First-principles data

Calculations on aqueous [MoOF3(H2O)2] (distorted octahedral, doublet) with B3LYP-D4/C-PCM with no outer waters yield a minimum Mo–F bond length of 1.921 Å, a length of the longest molybdenum–fluorine bond of 1.936 Å, a Mo–O(oxo) bond distance of 1.667 Å, a d_min(Mo–OH2) of 2.148 Å and a length of the longest molybdenum–water bond of 2.361 Å.